DFT results

## Al<sub>5</sub>CoNiTi<sub>4</sub> (Pm), under biaxial strain of -3% in the (010) plane, other dimensions fixed
r²SCAN results
⟨d<sub>NN</sub>⟩: 2.449 Å
minimum first-shell distance around Ni: 2.392 Å
longest Ni bond length in the first coordination shell: 2.528 Å

## PbS<sub>5</sub>SeZn<sub>5</sub> (P3m1), fixed HgZn<sub>5</sub>S<sub>5</sub>Se cell
PBEsol results
⟨d<sub>NN</sub>⟩: 2.339 Å
⟨d⟩ from the Pb site to its 4 NNs: 2.738 Å

## GeIn<sub>2</sub>Te<sub>4</sub> (I-4m2), fixed Bi<sub>2</sub>GeTe<sub>4</sub> cell
r²SCAN results
⟨d<sub>NN</sub>⟩: 2.999 Å
⟨d⟩ from the In site to its 6 NNs: 3.068 Å

## ordered Cd<sub>0.5</sub>Zn<sub>0.5</sub>Se<sub>0.875</sub>Te<sub>0.125</sub> (Pmm2), under +4.5% shear between [001] and [100]
HSE06 results
⟨d<sub>NN</sub>⟩: 2.530 Å
minimum first-shell distance around Te: 2.599 Å
longest Te bond length in the first coordination shell: 2.782 Å

## HfTaW2Ge2 (P4mm), on the lattice of HfTaV2Ge2
r²SCAN results
⟨d<sub>NN</sub>⟩: 2.607 Å
⟨d⟩ from the W site to its 8 NNs: 2.622 Å

## scheelite-type calcium molybdate, under biaxial strain of +1.6% in the (100) plane, other dimensions fixed
HSE06 results
⟨d<sub>NN</sub>⟩: 1.887 Å
minimum first-shell distance around Ca: 2.491 Å
longest Ca bond length in the first coordination shell: 2.530 Å

## zinc silicon phosphide (Aem2), fixed ZnGeP<sub>2</sub> cell
r²SCAN results
⟨d<sub>NN</sub>⟩: 2.281 Å
⟨d⟩ from the Si site to its 4 NNs: 2.298 Å

## AsKNaRb (P6<sub>3</sub>mc), fixed RbKNaSb cell
PBEsol results
⟨d<sub>NN</sub>⟩: 3.440 Å
⟨d⟩ from the As site to its 3 NNs: 3.251 Å

## Cd7Cu (Fmmm), on the lattice of Ag7Cu
PBEsol results
⟨d<sub>NN</sub>⟩: 2.742 Å
⟨d⟩ from the Cd site to its 12 NNs: 2.837 Å

## Sb<sub>4</sub>Te<sub>3</sub> (R-3m), uniaxial [11-20] strain of -4.5%, laterally clamped
r²SCAN results
⟨d<sub>NN</sub>⟩: 2.967 Å
minimum first-shell distance around Sb: 2.877 Å
longest Sb bond length in the first coordination shell: 3.161 Å

## GaS (P63/mmc), started as wurtzite
PBEsol results
⟨d<sub>NN</sub>⟩: 2.525 Å
lattice parameter c: 5.068 Å
min. NN distance for Ga: 2.525 Å

## AuZn (P4/mmm), fixed TaAu cell
r²SCAN results
⟨d<sub>NN</sub>⟩: 2.885 Å
⟨d⟩ from the Zn site to its 12 NNs: 2.903 Å

## Ir<sub>3</sub>Ru<sub>3</sub>V<sub>2</sub> (R-3m), under +3.6% shear between [0001] and [11-20]
r²SCAN results
⟨d<sub>NN</sub>⟩: 2.644 Å
minimum first-shell distance around Ru: 2.644 Å
longest Ru bond length in the first coordination shell: 2.723 Å

## SnTi<sub>3</sub> (Pm-3m), under biaxial strain of +1.6% in the (001) plane, other dimensions fixed
r²SCAN results
⟨d<sub>NN</sub>⟩: 2.961 Å
minimum first-shell distance around Ti: 2.961 Å
longest Ti bond length in the first coordination shell: 2.985 Å

## Se<sub>4</sub>Te<sub>2</sub>V<sub>3</sub> (Cm), uniaxial [010] strain of +2%, laterally clamped
r²SCAN+D3(BJ) results
⟨d<sub>NN</sub>⟩: 2.478 Å
minimum first-shell distance around Te: 2.549 Å
longest Te bond length in the first coordination shell: 2.761 Å

## GaGeInTe<sub>4</sub>, free-standing 2D crystal
r²SCAN results
⟨d<sub>NN</sub>⟩: 2.851 Å
vertical distance between the top and bottom atoms: 10.23 Å
lattice parameter along the a axis: 4.158 Å
⟨d⟩ from the In site to its 6 NNs: 2.999 Å

## trigonal selenium (P3<sub>1</sub>21), under +0.75% shear between [0001] and [1-100]
HSE06+D3 results
⟨d<sub>NN</sub>⟩: 2.349 Å
minimum first-shell distance around Se: 2.348 Å
longest Se bond length in the first coordination shell: 2.349 Å

## La<sub>3</sub>Si<sub>4</sub>Sn<sub>2</sub> (C2/m), fixed La<sub>3</sub>Ga<sub>4</sub>Sn<sub>2</sub> cell
r²SCAN results
⟨d<sub>NN</sub>⟩: 2.721 Å
⟨d⟩ from the Si site to its 3 NNs: 2.544 Å

## Ga4TeS3 (Pm), +2.25% shear strain between [100] and [010]
HSE06+D3 results
⟨d<sub>NN</sub>⟩: 2.374 Å
minimum first-shell distance around Te: 2.589 Å
longest Te bond length in the first coordination shell: 2.611 Å

## AsCsO<sub>4</sub>Rb<sub>2</sub> (I-42m), fixed CsK<sub>2</sub>AsO<sub>4</sub> cell
HSE06 results
⟨d<sub>NN</sub>⟩: 2.129 Å
⟨d⟩ from the Rb site to its 4 NNs: 2.646 Å

## yttrium oxyiodide (P4/nmm), fixed PuOI cell
rVV10 results
⟨d<sub>NN</sub>⟩: 2.669 Å
⟨d⟩ from the Y site to its 4 NNs: 2.284 Å

## zinc tin nitride (Pna2<sub>1</sub>), fixed ZnGeN<sub>2</sub> cell
r²SCAN results
⟨d<sub>NN</sub>⟩: 1.930 Å
⟨d⟩ from the Sn site to its 4 NNs: 1.979 Å

## 87R-SiC (R3m), +2.4% biaxial strain in the (11-20) plane, other dimensions held
HSE06 results
⟨d<sub>NN</sub>⟩: 1.903 Å
minimum first-shell distance around C: 1.902 Å
longest C bond length in the first coordination shell: 1.932 Å

## LaYO2Te (I4mm), -2.4% biaxial strain in the (001) plane, other dimensions held
HSE06 results
⟨d<sub>NN</sub>⟩: 2.486 Å
minimum first-shell distance around Te: 3.416 Å
longest Te bond length in the first coordination shell: 4.416 Å